DFT results

InP(110) (clean surface), N atom (in H3N2; bonded to H and N, and to In of the surface) of the adsorbed product of the step N2H4 → NHNH2* + H* (N2H4 dissociates at a bond to H), 0.68 nm⁻² coverage by HSE06 ΔSCF on r2SCAN+rVV10 geometries (remark: its lab check passed, but had no case like this; the product may have lower forms) → N 1s binding energy (referenced to the vacuum level of the adsorbate-free surface, calibrated to one measured line) 402.65 eV
La2O3(0001) (hexagonal, hydroxylated, 10.0 OH/nm²), N atom (in C6H18N3Zr; bonded to 2 C and Zr; accepting an H bond from O; one of 3 alike) of the adsorbed product of the step O-H* + Zr(NMe2)4 → O-Zr(NMe2)3* + HNMe2, 0.83 nm⁻² coverage by PBEsol ΔSCF on r2SCAN+rVV10 geometries (remark: its lab check passed, but had no case like this; one of several forms of this termination; the surface is metastable, as it has a lower form; the product may have lower forms; a little less sure, as it converged slowly) → N 1s binding energy (referenced to the vacuum level of the adsorbate-free surface, calibrated to one measured line) 401.08 eV
AlN(10-10) (clean surface), N atom (in C5H16NSi2; bonded to H and 2 Si, and to Al of the surface) of reacted SiMe3(NHSiMe3) (split into C5H16NSi2 (on Al and N) and CH3 (on Al)), 0.59 nm⁻² coverage by HSE06 ΔSCF on r2SCAN+rVV10 geometries (remark: its lab check passed, but had no case like this; other products may be lower) → N 1s binding energy (referenced to the vacuum level of the adsorbate-free surface, calibrated to one measured line) 404.01 eV, N 1s core-level shift with respect to the substrate line 2.89 eV
bare TiN(100), surface N atom (bonded to 5 Ti, and to Si of the adsorbate; 0.1 Å above the adsorbate-free surface's top heavy atom) beside intact adsorbed SiF2, coverage 0.86 per nm² by PBEsol ΔSCF on r2SCAN+rVV10 geometries (remark: its lab check passed, but had no case like this) → E_B(N 1s) (E_F = 0, calibrated to one experimental line) 397.46 eV, N 1s core-level shift with respect to the substrate line 0.02 eV
non-crystalline Al2O3 carrying 7.2 OH per nm² of surface, N atom (bonded to 2 C and Ta; one of 4 alike) of intact adsorbed Ta(NMe2)5, 0.45 nm⁻² coverage by HSE06 ΔSCF on r2SCAN+rVV10 geometries (remark: its lab check passed, but had no case like this; one small patch, and a learned potential made the glass; the surface is metastable, as it has a lower form; partly dissociated, with a bond stretched by over 18%; at best metastable, as a reacted form is lower; a bond of the surface opens) → N 1s binding energy (referenced to the vacuum level of the adsorbate-free surface, calibrated to one measured line) 402.44 eV
Ru(0001) slab with an ordered (2×2) overlayer of O adatoms in threefold hcp positions (¼ monolayer), N atom (in C8H20N2Si; bonded to 2 C and Si) of reacted SiH2(NEt2)2 (split into C8H20N2Si (on O and Ru) and 2 × H (on Ru)), 0.57 nm⁻² coverage by PBEsol ΔSCF on r2SCAN+rVV10 geometries (remark: its lab check passed, but had no case like this; other products may be lower) → E_B(N 1s) (E_F = 0, calibrated to one experimental line) 397.97 eV
amorphous HfO2 with 6.7 OH per nm², N atom (in C7H12HfNO; bonded to 2 C and Hf) of the adsorbed product of the step O-Hf(C5H5)(NMe2)2* + H2O → O-Hf(C5H5)(NMe2)(OH)* + HNMe2 (earlier: HfCp(NMe2)3 binds at O-H and loses NMe2 as HNMe2), coverage 0.84 per nm² by PBEsol ΔSCF on r2SCAN+rVV10 geometries (remark: its lab check passed, but had no case like this; one small patch, and a learned potential made the glass; the product may have lower forms) → N 1s binding energy (referenced to the vacuum level of the adsorbate-free surface, calibrated to one measured line) 402.18 eV
(0001) face of beta-Si3N4 bearing 6.0 NH2 and 6.0 NH species per square nanometre, N atom (in a molecule with no bond to the surface; bonded to 2 C and W; one of 2 alike) of intact adsorbed W(NtBu)2(NMe2)2, 0.67 nm⁻² coverage by PBEsol ΔSCF on r2SCAN+rVV10 geometries (remark: its lab check passed, but had no case like this) → N 1s binding energy (referenced to the vacuum level of the adsorbate-free surface, calibrated to one measured line) 402.73 eV, N 1s core-level shift with respect to the substrate line 2.18 eV
clean, distorted cubic TaN(100) surface, surface N atom (bonded to 5 Ta, and to W of the adsorbate; 0.5 Å below the adsorbate-free surface's top heavy atom) beside intact adsorbed WF6, 0.65 nm⁻² coverage by PBEsol ΔSCF on r2SCAN+rVV10 geometries (remark: its lab check passed, but had no case like this; the thin slab distorts; the surface is metastable, as it has a lower form; a lower magnetic state wasn't used; the slab is probably too thin, so it may be 0.4 eV off; a bond of the surface opens) → E_B(N 1s) (E_F = 0, calibrated to one experimental line) 397.80 eV, N 1s core-level shift with respect to the substrate line -0.83 eV
Si(100)-(2×1), with one OH and one H on each dimer, and every OH on the same side of the row, N atom (bonded to 2 C and Hf; one of 4 alike) of intact adsorbed Hf(NEtMe)4, coverage 0.42 per nm² by r2SCAN ΔSCF on r2SCAN+rVV10 geometries (remark: its lab check passed, but had no case like this; the surface is metastable, as it has a lower form; at best metastable, as a reacted form is lower) → N 1s binding energy (referenced to the vacuum level of the adsorbate-free surface, calibrated to one measured line) 402.33 eV
monoclinic ZrO2(-111) hydroxylated to 4.5 bridged OH groups/nm², N atom (in C4H13N2Si; bonded to 2 C and Si, and to Zr of the surface) of the adsorbed product of the step O-H* + SiH(NMe2)3 → O-SiH(NMe2)2* + HNMe2, 0.75 nm⁻² coverage by HSE06 ΔSCF on r2SCAN+rVV10 geometries (remark: its lab check passed, but had no case like this; the product may have lower forms) → N 1s binding energy (referenced to the vacuum level of the adsorbate-free surface, calibrated to one measured line) 403.87 eV
α-cristobalite SiO2(101) with 4.9 single silanols per nm², N atom (in C3H11AlNO3; bonded to 3 C and Al) of the adsorbed product of the step O-AlH2(NMe3)* + O3 → O-AlH(NMe3)(OOOH)* (earlier: AlH3(NMe3) binds at O-H and loses H as H2), coverage 0.61 per nm² by HSE06 ΔSCF on r2SCAN+rVV10 geometries (remark: its lab check passed, but had no case like this; the product may have lower forms) → N 1s binding energy (referenced to the vacuum level of the adsorbate-free surface, calibrated to one measured line) 407.01 eV
hydroxylated wurtzite ZnO(0001) (5.6 bridging OH/nm²), N atom (in C8H24N4Ta; bonded to 2 C and Ta; N-C 1.45 Å, N-Ta 2.03 Å) of the adsorbed product of the step O-H* + Ta(NMe2)5 → O-Ta(NMe2)4* + HNMe2, 0.92 nm⁻² coverage by HSE06 ΔSCF on r2SCAN+rVV10 geometries (remark: its lab check passed, but had no case like this; the slab has an unscreened polarization field; the slab's own field lowers the top's lines by roughly 0.2 eV against the substrate's; the product may have lower forms) → N 1s binding energy (referenced to the vacuum level of the adsorbate-free surface, calibrated to one measured line) 400.67 eV
adsorbate-free Ir (111) facet, N atom (in a molecule with no bond to the surface; bonded to H and 2 Si) of intact adsorbed SiMe3(NHSiMe3), 0.98 nm⁻² coverage by PBEsol ΔSCF on r2SCAN+rVV10 geometries (remark: its lab check passed, but had no case like this; at best metastable, as a reacted form is lower) → E_B(N 1s) (E_F = 0, calibrated to one experimental line) 396.76 eV
GaN(10-10) (clean surface), surface N atom (bonded to 3 Ga, and to B of the adsorbate; level with the adsorbate-free surface's top heavy atom) beside intact adsorbed BF3, 1.01 nm⁻² coverage by HSE06 ΔSCF on r2SCAN+rVV10 geometries (remark: its lab check passed, but had no case like this; partly dissociated, with a bond stretched by over 18%) → N 1s binding energy (referenced to the vacuum level of the adsorbate-free surface, calibrated to one measured line) 402.39 eV, N 1s core-level shift with respect to the substrate line 0.60 eV
bare Ge(100) slab with p(2×2) dimer buckling, N atom (bonded to 2 C and Hf, and to Ge of the surface; one of 2 alike) of intact adsorbed Hf(NMe2)4, 0.78 nm⁻² coverage by r2SCAN ΔSCF on r2SCAN+rVV10 geometries (remark: its lab check passed, but had no case like this) → N 1s binding energy (referenced to the vacuum level of the adsorbate-free surface, calibrated to one measured line) 403.74 eV